compound; symmetry; case; functional; remark; result
GeHfNi; F-43m; (001)-plane biaxial strain: -1.2%; PET-OMat-S (machine-learned potential); -; "E_strain 4.365 meV per atom; average in-plane stress (σxx + σyy)/2 (tensile > 0) -3.549 GPa"
GeSiC2; R3m; -1.2% biaxial strain in the (11-20) plane; SevenNet-l3i5 (machine-learned potential); -; "E_strain 3.633 meV per atom; average in-plane stress (σxx + σyy)/2 (tensile > 0) -4.105 GPa"
Cu; Fm-3m; (001)-plane biaxial strain: +0.75%; SevenNet-l3i5 (machine-learned potential); -; "E_strain 0.406 meV per atom; average in-plane stress (σxx + σyy)/2 (tensile > 0) 0.716 GPa"
ordered Mg0.5Zn0.5O; P3m1; +2% biaxial (0001) strain at constant perpendicular cell length; DFT (PBEsol); -; "E_strain 7.693 meV per atom; average in-plane stress (σxx + σyy)/2 (tensile > 0) 5.834 GPa"
B2 AgSc; Pm-3m; +3% uniaxial deformation along [001], cell otherwise fixed; PET-OMAD-S (machine-learned potential); -; "E_strain 5.455 meV per atom; longitudinal stress in uniaxial tension (+) or compression (−) 2.945 GPa"
BInN2; P-4m2; -3% biaxial (001) strain at constant perpendicular cell length; DFT (r2SCAN); -; "E_strain 29.29 meV per atom; average in-plane stress (σxx + σyy)/2 (tensile > 0) -16.38 GPa"
ordered AlAs0.5Sb0.5; P-4m2; +2% biaxial (001) strain at constant perpendicular cell length; rSCAN; -; "E_strain 8.986 meV per atom; average in-plane stress (σxx + σyy)/2 (tensile > 0) 2.669 GPa"
cubic CeO2; -; +2% biaxial (001) strain at constant perpendicular cell length; DFT (PBEsol); -; "E_strain 13.63 meV per atom; average in-plane stress (σxx + σyy)/2 (tensile > 0) 8.554 GPa"
In2Li3; R-3m; +3% shear deformation between [1-100] and [0001]; PET-OMAD-S (machine-learned potential); -; "E_strain 1.019 meV per atom; shear stress 0.601 GPa"
AgCd; Pm-3m; -2.4% uniaxial strain along [111]; DFT (PBEsol); doubtful; E_strain 4.613 meV per atom
Ga-I; -; uniaxial strain ε = +1% along [100]; revPBE+D3(BJ); doubtful; E_strain 0.159 meV per atom
B2NP; P3m1; uniaxial strain ε = +2.4% along [1-100]; GFN1-xTB (tight binding); -; "E_strain 5.956 meV per atom; longitudinal stress in uniaxial tension (+) or compression (−) 8.321 GPa"
AgTi2; I4/mmm; (001)-plane biaxial strain: +1.5%; PET-OMAD-S (machine-learned potential); -; "E_strain 1.421 meV per atom; average in-plane stress (σxx + σyy)/2 (tensile > 0) 0.801 GPa"
antiperovskite ClNa3O; -; +1.5% biaxial (001) strain at constant perpendicular cell length; optB86b-vdW; -; "E_strain 2.025 meV per atom; average in-plane stress (σxx + σyy)/2 (tensile > 0) 1.265 GPa"
α-Ca; -; +2% biaxial (111) strain at constant perpendicular cell length; MEAM (force field); -; "E_strain 4.379 meV per atom; average in-plane stress (σxx + σyy)/2 (tensile > 0) 0.765 GPa"
zinc-blende InP; -; (110)-plane biaxial strain: -2%; GFN1-xTB (tight binding); -; "E_strain 7.465 meV per atom; average in-plane stress (σxx + σyy)/2 (tensile > 0) -2.255 GPa"